Simulation summary

Within r2SCAN, tetragonal Pd2Mg4Ca in P42/mnm, no. 136 is found to have a number of 4d electrons per palladium atom in filled states of 9.7 and an occupied Pd 4d band centre relative to E_F of -3.10 eV.